monoclinic Ca1 Cd4 P6 Sr3 (Cm, #8) | PBEsol | harmonic mean of the directional hole effective masses: 0.302 m_e | energy relative to the composition-weighted average of Sr2Cd2P3 and Ca2Cd2P3 in their C2/m forms: 8.446 meV atom⁻¹
triclinic La2 O9 W2 (P-1, #2) | r2SCANh | calculated largest eigenvalue gap in the neighborhood of the Fermi level: 4.406 eV | calculated energy gap between occupied and unoccupied states: 4.406 eV
trigonal Pt5 S3 Se6 Te1 (P3m1, #156), neutral antisite selenium on the sulfur sublattice (site 3 of 3), 45-atom cell | vdW-DF2 | electronic density of states near the Fermi level (within about 0.4 eV): 0.272 states/eV per atom
molybdenum(IV) telluride, nanosheet | optB86b-vdW | calculated largest eigenvalue gap in the neighborhood of the Fermi level: 1.138 eV | calculated energy gap between occupied and unoccupied states: 1.138 eV